Calculated properties

formula	symmetry	functional	heat of formation [eV/atom]
LiTiO2	I41/amd	PBEsol	-2.7